First-principles data

Q: What does optB88-vdW//rev-vdW-DF2 give for the reaction Mo(CH2CHCH2)Cp(CO)2* → Mo(cyclo[CCHCHCHCH])(CH2CHCH2)(CO)2* + H* on Mo(110) precovered with 4.6 H per nm² (1.75 nm² cell) (remark: the same calculation in rev-vdW-DF2 missed its lab check on clean surfaces' barriers; a bond is so stretched that an adsorbate may be little more than its pieces; an adsorbed state may be short-lived; the barrier may be far too high, as the path may not begin at the reactant's lowest pose)?
A: The intrinsic activation energy of the surface step, from the adsorbed reactant is 1.16 eV.

Q: What does rev-vdW-DF2 give for the dissociation of adsorbed CH2CHO into adsorbed CH2CO and H on Ru(0001) (remark: this method missed its lab check)?
A: The intrinsic activation energy of the surface step, from the adsorbed reactant is 0.22 eV.